- ScBi$_{3}$Sb$_{2}$Te$_{9}$ (P3m1, No. 156), +0.5% [11$\bar{2}$0] uniaxial strain: HSE06+D3 theoretical smallest direct gap 0.641 eV, energy relative to the unstrained cell 0.160 meV/atom, uniaxial stress, positive in tension 0.288 GPa
- tin sulfide SnS$_{2}$, two-dimensional structure, in-plane ε$_{xx}$ = ε$_{yy}$ = +2%: SCAN theoretical smallest direct gap 2.159 eV
- CCl$_{2}$OS (P2$_{1}$/c, No. 14): DD-r2SCANH+SOC theoretical smallest direct gap 5.871 eV
- Ga$_{2}$SSe$_{2}$ (I4$_{1}$md, No. 109), at a pressure of 2 GPa: r2SCAN theoretical smallest direct gap 2.440 eV